{"compound": "B2 RuGa", "space_group": "Pm-3m", "system": "(110) top surface, current along [001], single crystal with fully diffuse surfaces", "method": "r²SCAN + a Boltzmann size-effect model", "remark": "not checked against measurements; its bulk resistivity comes from a calculation that missed its lab check", "line resistivity at 295 K (5 nm CD, aspect ratio 1) [μΩ-cm]": 19.7, "line resistivity at 295 K (10 nm CD, aspect ratio 1) [μΩ-cm]": 14.9, "line resistivity at 295 K (20 nm CD, aspect ratio 1) [μΩ-cm]": 12.5}
{"compound": "fluorinated bixbyite In2O3(111), with 3.4 bridging F per nm²", "system": "etch step *InF2 + HCl(g) → *InF2-Cl + H (on 1 O) (HCl splitting its H-Cl bond), 1.78 nm² cell", "method": "r²SCAN+rVV10", "remark": "not checked against measurements", "ΔE (separated reactants → product) [eV]": -1.40}